Computed values

Within PBEsol, a neutral Ti-on-Ge antisite defect in TiPdGe [P-6m2, #187] (36-atom cell) is found to have a density of states within about 0.4 eV of the Fermi energy of 0.738 states/eV per atom.

Cu substituting for Sb in rhombohedral Sb [R-3m] (1 in 32) was studied in LDA, where its density of states within about 0.4 eV of the Fermi energy equals 0.322 states/eV per atom.

Within PBEsol, a Pt atom occupying a Pd lattice site (next to 8 Pd and 4 Ta) in TaPd6Bi [P4/mmm, #123] (1 in 24) is found to have a density of states within about 0.4 eV of the Fermi energy of 0.564 states/eV per atom.

Within TM, a neutral Zr interstitial in Ca2ZrPd9 [P4/mmm, #123] (24-atom cell) (remark: doubtful: the cell, or its vacuum, may be too small for this result) is found to have a density of states within about 0.4 eV of the Fermi energy of 0.440 states/eV per atom.

Within r2SCAN+D4, a neutral interstitial C atom in AgCu7 [Cmmm, #65] (32-atom cell) is found to have a density of states within about 0.4 eV of the Fermi energy of 0.289 states/eV per atom.

ZrTiPd2Cu2In2 [P-4m2] was studied in HSE06, where its density of states within about 0.4 eV of the Fermi energy equals 0.339 states/eV per atom.

C substituting for N (site 5 of 8) in Cr2TiNbN4 [P1] (1 in 16) was studied in r²SCAN, where its density of states within about 0.4 eV of the Fermi energy equals 0.277 states/eV per atom, its spin polarization ratio near the Fermi energy equals -1.44 %, its net spin magnetisation per cell equals 0.130 μB and its largest on-site spin moment equals 2.578 μB.

A neutral Sn-on-Pb antisite in PbSnTe2 [Pmma] (32-atom cell) was studied in AM05, where its density of states within about 0.4 eV of the Fermi energy equals 0.174 states/eV per atom.

Within PBEsol, La2CoAl8 [P4/mmm] is found to have a density of states within about 0.4 eV of the Fermi energy of 0.362 states/eV per atom.

As measured, MnCo2Sn (Fm-3m) has an ordered moment of 3.6 μB (L2_1, for Mn). Within WC, MnCo2Sn [Fm-3m] is found to have a density of states within about 0.4 eV of the Fermi energy of 0.428 states/eV per atom, a spin polarization ratio near the Fermi energy of 53.20 % and a largest on-site spin moment of 3.090 μB.

A neutral Al-on-Au antisite defect in Sr2AuAl [R3m, #160] (52-atom cell) was studied in LDA, where its density of states within about 0.4 eV of the Fermi energy equals 0.767 states/eV per atom.

Nb substituting for V in L10 VIr [P4/mmm] (1 in 16) was studied in PBEsol, where its density of states within about 0.4 eV of the Fermi energy equals 1.037 states/eV per atom.